Calculated properties

According to r²SCAN+rVV10, a shorted capacitor of wurtzite Al0.67Sc0.33N (0001) between Pt(111) electrodes (8 cation planes thick, ordered alloy with zigzag chains of the rarer cation, fcc Pt strained to fit the film, abrupt single-domain model, polarized from bottom to top, with one added H atom in the top electrode, one per 55 Å², neutral cell, planes counted from the interface that the polarization points away from) (remark: not checked against measurements) has a layer-projected DOS at the Fermi energy, cation layer 7 of 0.0088 per eV per cation and a layer-projected DOS at the Fermi energy, cation layer 8 of 0.016 per eV per cation.